Calculated properties

CsLuTe2 (P63/mmc), (11-20) surface, 6.6 Å film
functional: HSE06
surface energy σ: 0.4 J/m2

LiO3 (#44), (010) face, 7.5 Å film
functional: PET-OMat-S (machine-learned potential)
surface energy σ: 0.4 J/m2

Sc2S3 (Fddd), (001) surface, 21.8 Å film
functional: PBEsol
surface energy σ: 0.6 J/m2

Al2Cu4Ti3 (#164), (11-20) face, 8.5 Å film
functional: LDA
remark: doubtful: it includes the strain energy of another functional's geometry
surface energy σ: 2.2 J/m2

Sc3AuO6 (P-1), (100) surface, 12.7 Å film
functional: HSE06
surface energy σ: 1.4 J/m2

BiCuS2 (#43), (100) face, 7.6 Å film
functional: MACE-MPA-0 (machine-learned potential)
surface energy σ: 0.1 J/m2

Cd2Hg3Te5 (Imm2), (100) surface, 4.6 Å film
functional: MACE-MPA-0 (machine-learned potential)
surface energy σ: 0.1 J/m2

AlFe6Si5 (#71), (001) face, 17.5 Å film
functional: LDA
remark: doubtful: it includes the strain energy of another functional's geometry
surface energy σ: 2.7 J/m2

LaSb2 (#14), (010) face, 3.6 Å film
functional: MACE-MPA-0 (machine-learned potential)
surface energy σ: 0.6 J/m2

BaI4 (#2), (100) face, 11.5 Å film
functional: HSE06
remark: doubtful: it includes the strain energy of another functional's geometry
surface energy σ: 0.1 J/m2

Ga4NP2Sb (P3m1), (11-20) surface, 7.6 Å film
functional: HSE06
remark: doubtful: it includes the strain energy of another functional's geometry
surface energy σ: 0.1 J/m2

Mg5Zn (P-6m2), (11-20) surface, 6.3 Å film
functional: HSE06
remark: doubtful: it includes the strain energy of another functional's geometry
surface energy σ: 0.7 J/m2

Zn2CdSTe2 (#119), (100) face, 8.4 Å film
functional: r2SCAN+D3(BJ)-ATM
surface energy σ: 0.4 J/m2

NpAsS (#129), (100) face, 5.7 Å film
functional: PBEsol
surface energy σ: 1.4 J/m2

Ga4Mg2Ca3 (#12), (010) face, 9.0 Å film
functional: r²SCAN
surface energy σ: 0.9 J/m2

AgCsS3 (#15), (100) face, 11.2 Å film
functional: PBEsol
surface energy σ: 0.5 J/m2

In4AuIrSr2 (#38), (010) face, 11.2 Å film
functional: r²SCAN
surface energy σ: 1.0 J/m2

MgSn2As2 (R-3m), (11-20) surface, 6.1 Å film
functional: r²SCAN
surface energy σ: 0.5 J/m2

Sc4GeO8 (#12), (100) face, 5.0 Å film
functional: SevenNet-l3i5+D3(BJ) (machine-learned potential)
surface energy σ: 1.3 J/m2

GaAg2Ca (#62), (100) face, 7.7 Å film
functional: MACE-MPA-0 (machine-learned potential)
surface energy σ: 0.7 J/m2

CoNa3O2 (#136), (100) face, 9.3 Å film
functional: PBEsol
surface energy σ: 0.5 J/m2

La2AsTe (#123), (110) face, 12.5 Å film
functional: vdW-DF2
remark: doubtful: it includes the strain energy of another functional's geometry
surface energy σ: 0.4 J/m2

BiIn (#59), (010) face, 8.5 Å film
functional: HISS+SOC
remark: doubtful: it includes the strain energy of another functional's geometry
surface energy σ: 0.3 J/m2

Pb3S2Br2 (#12), (110) face, 8.0 Å film
functional: PBEsol
surface energy σ: 0.3 J/m2